With r²SCAN, we obtain for interstitial hydrogen near the interfaces of SiO2 with the two polar faces of GaN (in amorphous SiO2, 0.1 Å from interface 2 with N-face GaN(000-1), bonded to 1 N in charge state +1 and to 1 Si in charge state -1) (remark: one site in one model; one charge is only metastable; the same calculation in HSE06 missed its lab check) a +1/-1 CTL relative to the GaN VBM of 2.77 eV. With HSE, we obtain for a near-interface Ga dangling bond with three N back-bonds at Si3N4 on both polar faces of GaN (0.6 Å from the Si3N4/Ga-face GaN(0001) interface (interface 1), on the GaN side) (remark: one site in one model; the defect moves or rebonds away from this site; this method failed its lab check on Si and SiC) a +1/-1 CTL relative to the GaN VBM of 2.44 eV. Calculations on near-interface O vacancy in Al2O3/GaN(0001) (Ga-face (0001) GaN/a-Al2O3 interface 1, site 4.8 Å into the Al2O3, bonded to 3 Al) with HISS (remark: one site in one model; a lower structure may be missing; the same calculation in HSE06 missed its lab check) yield a +2/0 CTL relative to the GaN VBM of 2.59 eV.